According to r2SCAN+rVV10, averaged at 300 K, double perovskite Ba2ScTaO6 has an avg. m_h* of 2.07 m_0.